## CF3COOH adsorbed on fluorinated monoclinic HfO2(-111), with 18.3 F per nm², coverage 0.76 per nm², intact
r²SCAN+rVV10 results
remark: the surface is metastable, as it has a lower form; a bond of the surface opens
deformation energy of the surface: 0.65 eV
deformation energy of the adsorbate: 0.16 eV
interaction energy of the deformed adsorbate and surface: -2.05 eV
nonlocal dispersion term of the adsorption energy: -0.34 eV

## Ru(0001), with a quarter layer of O in hcp hollows (2×2), reaction Ru(dmbd)(CO)3 → C9H9O3Ru* + H* (by C-H scission, on the surface's metal atoms; Ru(dmbd)(CO)3 = tricarbonyl(2,3-dimethylbutadiene)ruthenium), 1.01 nm² cell
RPBE//r²SCAN+rVV10 results
remark: not checked against measurements
reaction energy (from the separated reactants to the adsorbed products): 1.34 eV